DFT results

When In1 O3 Si1 (P-31m, trigonal) is calculated with r2SCAN+D3(BJ)-ATM, the average electron effective mass is 0.36 m_e.
We ran GGA-PBEsol on Li1 Na2 S1 Se3 Ta1 (Cm, monoclinic) and found that its average electron effective mass is 1.64 m_e.
When Mg2CdZnO4 (R3m) is calculated with LDA, the average electron effective mass is 0.26 m_e.
When the cadmium zirconium oxide CdZrO3 (Pnma, orthorhombic) is calculated with r²SCAN, the average electron effective mass is 0.37 m_e.
When B4P2AsSb (Amm2) is calculated with GFN1-xTB (tight binding) (remark: doubtful), the average electron effective mass is 0.34 m_e.
We ran r²SCAN on the cesium gold zinc telluride CsAuZnTe2 (Cmme, orthorhombic) (remark: doubtful) and found that its average electron effective mass is 0.31 m_e.
When Ga2Al2PSb3 (P3m1) is calculated with TASK, the average electron effective mass is 0.15 m_e.
We ran vdW-DF-C09 on C1 F2 Ge1 La2 N4 (C2/m, monoclinic) and found that its average electron effective mass is 0.87 m_e.
When Cl6 Cs2 S1 (Fm-3m, cubic) is calculated with SCAN, the average electron effective mass is 0.68 m_e.
We ran LDA on S3 Se1 Si2 (P-3m1, trigonal) and found that its average electron effective mass is 0.36 m_e.
We ran GGA-PBEsol on CsNbOBrCl3 (P1) (remark: doubtful) and found that its average electron effective mass is 2.44 m_e.
We ran GGA-PBEsol on Ge1 Pb5 Te6 (C2/m, monoclinic) (remark: doubtful) and found that its average electron effective mass is 0.12 m_e.